splitting of surface-bound Mo(NH)(OH) into surface-bound Mo(OH)N and one hydrogen adatom on the (001) face of beta-Mo2N terminated by molybdenum and nitrogen / harmonic transition-state theory on RPBE//rev-vdW-DF2 / decadic logarithm of the forward rate coefficient in s⁻¹ at 200 °C: 1.6 / decadic logarithm of the forward rate coefficient in s⁻¹ at 300 °C: 3.7 / decadic logarithm of the forward rate coefficient in s⁻¹ at 400 °C: 5.1 / log₁₀(k_−1/s⁻¹), reverse step, per site with θ = 1 for each reacting adsorbate, T = 300 °C: 3.9
breakdown of AlH2(CH3) already adsorbed on Al/Ni-terminated NiAl(110) into AlH2* and CH3* / harmonic transition-state theory on rev-vdW-DF2 (remark: this method missed its lab check on barriers) / decadic logarithm of the forward rate coefficient in s⁻¹ at 200 °C: 3.8 / decadic logarithm of the forward rate coefficient in s⁻¹ at 300 °C: 5.3 / decadic logarithm of the forward rate coefficient in s⁻¹ at 400 °C: 6.3 / log₁₀(k_−1/s⁻¹), reverse step, per site with θ = 1 for each reacting adsorbate, T = 300 °C: 11.6 / log10 of the reactive sticking coefficient at 300 °C: 0.0
the reaction Al(N(CH3)2)2Cl* → Al(N(CH3)2)2* + Cl* on Al-terminated Al3Ta(110) / harmonic transition-state theory on rev-vdW-DF2 (remark: this method missed its lab check on barriers) / decadic logarithm of the forward rate coefficient in s⁻¹ at 200 °C: 6.9 / decadic logarithm of the forward rate coefficient in s⁻¹ at 300 °C: 8.0 / decadic logarithm of the forward rate coefficient in s⁻¹ at 400 °C: 8.8 / log₁₀(k_−1/s⁻¹), reverse step, per site with θ = 1 for each reacting adsorbate, T = 300 °C: 12.4 / log10 of the reactive sticking coefficient at 300 °C: 0.0
SiHCl_ad → SiH_ad + Cl_ad on TiSi2(021) (C49 phase, Si termination, axes b > c > a) / harmonic transition-state theory on rev-vdW-DF2 (remark: this method missed its lab check on barriers) / decadic logarithm of the forward rate coefficient in s⁻¹ at 200 °C: 10.1 / decadic logarithm of the forward rate coefficient in s⁻¹ at 300 °C: 10.6 / decadic logarithm of the forward rate coefficient in s⁻¹ at 400 °C: 10.9 / log₁₀(k_−1/s⁻¹), reverse step, per site with θ = 1 for each reacting adsorbate, T = 300 °C: 4.9
the reaction CH2CH2OH* → CH2CHOH* + H* on Cu(111) / harmonic transition-state theory on RPBE//rev-vdW-DF2 / decadic logarithm of the forward rate coefficient in s⁻¹ at 200 °C: 4.8 / decadic logarithm of the forward rate coefficient in s⁻¹ at 300 °C: 6.3 / decadic logarithm of the forward rate coefficient in s⁻¹ at 400 °C: 7.4 / log₁₀(k_−1/s⁻¹), reverse step, per site with θ = 1 for each reacting adsorbate, T = 300 °C: 5.0
loss of one H atom from adsorbed CH3C(CH3)OH to the Rh(111) surface, leaving CH3C(CH3)O* and H* / harmonic transition-state theory on r2SCAN+rVV10//rev-vdW-DF2 (remark: the same calculation in rev-vdW-DF2 missed its lab check on barriers; the slab's lower magnetic state isn't used) / decadic logarithm of the forward rate coefficient in s⁻¹ at 200 °C: 6.8 / decadic logarithm of the forward rate coefficient in s⁻¹ at 300 °C: 7.9 / decadic logarithm of the forward rate coefficient in s⁻¹ at 400 °C: 8.7 / log₁₀(k_−1/s⁻¹), reverse step, per site with θ = 1 for each reacting adsorbate, T = 300 °C: 3.7
dissociation of adsorbed (CH3)3CNH2 into adsorbed (CH3)3CNH and H on Mo/Si-terminated tetragonal MoSi2(110) / harmonic transition-state theory on rev-vdW-DF2 (remark: this method missed its lab check on barriers) / decadic logarithm of the forward rate coefficient in s⁻¹ at 200 °C: 0.2 / decadic logarithm of the forward rate coefficient in s⁻¹ at 300 °C: 2.4 / decadic logarithm of the forward rate coefficient in s⁻¹ at 400 °C: 3.9 / log₁₀(k_−1/s⁻¹), reverse step, per site with θ = 1 for each reacting adsorbate, T = 300 °C: 2.6 / log10 of the reactive sticking coefficient at 300 °C: -3.5
reaction Ta(N(CH3)2)2(NH)* → Ta(HN(CH3)2)(N(CH3)2)N* on N-terminated ε-TaN(10-11) / harmonic transition-state theory on rev-vdW-DF2 (remark: this method missed its lab check on barriers) / decadic logarithm of the forward rate coefficient in s⁻¹ at 200 °C: -2.4 / decadic logarithm of the forward rate coefficient in s⁻¹ at 300 °C: 0.3 / decadic logarithm of the forward rate coefficient in s⁻¹ at 400 °C: 2.2 / log10 k_b(300 °C) in s⁻¹, backward reaction: 6.0
the reaction CH3C(O)O* → CH2C(O)O* + H* on Ir(111) precovered with 9.7 O per nm², 1.03 nm² cell / harmonic transition-state theory on optB88-vdW//rev-vdW-DF2 (remark: the same calculation in rev-vdW-DF2 missed its lab check on clean surfaces' barriers; the layer rearranges into a higher form than its reference, and a lower one may exist; the barrier may be too high, as the path starts above the reactants' lowest state; the search may have missed a lower arrangement of the layer) / decadic logarithm of the forward rate coefficient in s⁻¹ at 200 °C: -8.2 / decadic logarithm of the forward rate coefficient in s⁻¹ at 300 °C: -4.8 / decadic logarithm of the forward rate coefficient in s⁻¹ at 400 °C: -2.3 / log₁₀(k_−1/s⁻¹), reverse step, per site with θ = 1 for each reacting adsorbate, T = 300 °C: 8.0
surface decomposition of SiH3OH* to SiH2OH* + H* on the Si termination of Mo3Si(110) / harmonic transition-state theory on optB88-vdW//rev-vdW-DF2 (remark: the same calculation in rev-vdW-DF2 missed its lab check on barriers; no saddle was found on the path) / decadic logarithm of the forward rate coefficient in s⁻¹ at 200 °C: 10.1 / decadic logarithm of the forward rate coefficient in s⁻¹ at 300 °C: 10.7 / decadic logarithm of the forward rate coefficient in s⁻¹ at 400 °C: 11.2 / log₁₀(k_−1/s⁻¹), reverse step, per site with θ = 1 for each reacting adsorbate, T = 300 °C: 13.1 / log10 of the reactive sticking coefficient at 300 °C: 0.0
surface decomposition of Al(CH3)F* to Al(CH3)* + F* on the Al termination of Al3Ti(110) / harmonic transition-state theory on RPBE//rev-vdW-DF2 / decadic logarithm of the forward rate coefficient in s⁻¹ at 200 °C: 7.9 / decadic logarithm of the forward rate coefficient in s⁻¹ at 300 °C: 8.8 / decadic logarithm of the forward rate coefficient in s⁻¹ at 400 °C: 9.5 / log₁₀(k_−1/s⁻¹), reverse step, per site with θ = 1 for each reacting adsorbate, T = 300 °C: 11.8
reaction Zr(N(CH3)2)2* → Zr(CH3NCH2)(N(CH3)2)* + H* on Si-terminated ZrSi2(021) (axes c < a < b) / harmonic transition-state theory on RPBE//rev-vdW-DF2 (remark: the barrier may be too low, as DFT didn't follow the whole path) / decadic logarithm of the forward rate coefficient in s⁻¹ at 200 °C: 2.8 / decadic logarithm of the forward rate coefficient in s⁻¹ at 300 °C: 4.6 / decadic logarithm of the forward rate coefficient in s⁻¹ at 400 °C: 5.8 / log₁₀(k_−1/s⁻¹), reverse step, per site with θ = 1 for each reacting adsorbate, T = 300 °C: 2.6
reaction Ru(tmm)* → Ru* + tmm* on Ru/Si-terminated CsCl-type RuSi(110), tmm: trimethylenemethane / harmonic transition-state theory on r2SCAN+rVV10//rev-vdW-DF2 (remark: the same calculation in rev-vdW-DF2 missed its lab check on barriers) / decadic logarithm of the forward rate coefficient in s⁻¹ at 200 °C: -7.9 / decadic logarithm of the forward rate coefficient in s⁻¹ at 300 °C: -4.3 / decadic logarithm of the forward rate coefficient in s⁻¹ at 400 °C: -1.7 / log₁₀(k_−1/s⁻¹), reverse step, per site with θ = 1 for each reacting adsorbate, T = 300 °C: 2.4
AlClI2* dissociation to AlClI* + I* on the CoAl(110) surface exposing both Al and Co / harmonic transition-state theory on r2SCAN+rVV10//rev-vdW-DF2 (remark: the same calculation in rev-vdW-DF2 missed its lab check on barriers; an adsorbate has partly split; the slab's lower magnetic state isn't used) / decadic logarithm of the forward rate coefficient in s⁻¹ at 200 °C: 10.2 / decadic logarithm of the forward rate coefficient in s⁻¹ at 300 °C: 10.6 / decadic logarithm of the forward rate coefficient in s⁻¹ at 400 °C: 10.9
SiH2N(CH3)2* dissociation to SiHN(CH3)2* + H* on the NiSi(111) surface exposing both Ni and Si / harmonic transition-state theory on r2SCAN+rVV10//rev-vdW-DF2 (remark: the same calculation in rev-vdW-DF2 missed its lab check on barriers; the surface itself rearranges) / decadic logarithm of the forward rate coefficient in s⁻¹ at 200 °C: 7.4 / decadic logarithm of the forward rate coefficient in s⁻¹ at 300 °C: 8.3 / decadic logarithm of the forward rate coefficient in s⁻¹ at 400 °C: 8.9 / log₁₀(k_−1/s⁻¹), reverse step, per site with θ = 1 for each reacting adsorbate, T = 300 °C: 2.7
the reaction MoCp(CO)2(NO)* → MoCp(CO)2* + NO* on Mo(110) precovered with 1.7 (Cp) per nm², 1.75 nm² cell / harmonic transition-state theory on rev-vdW-DF2 (remark: this method missed its lab check on clean surfaces' barriers; an adsorbed state may be short-lived; it may split as it lands; the barrier may be too high, as the path starts above the reactants' lowest state; may be too fast, as any rise to the separated fragments isn't counted) / decadic logarithm of the forward rate coefficient in s⁻¹ at 200 °C: 5.9 / decadic logarithm of the forward rate coefficient in s⁻¹ at 300 °C: 7.2 / decadic logarithm of the forward rate coefficient in s⁻¹ at 400 °C: 8.0